crystal  symmetry  system  theory  mean lattice thermal conductivity at 300 K [W/(m K)]  mean lattice thermal conductivity at 300 K with a single isotope of each element [W/(m K)]  experiment
ZnO  F$\bar{4}$3m, No. 216  at 4 GPa  GGA-PBEsol  48.95  55.45  ZnO (P63mc) at ambient pressure: thermal conductivity 0.6 W/(cm K)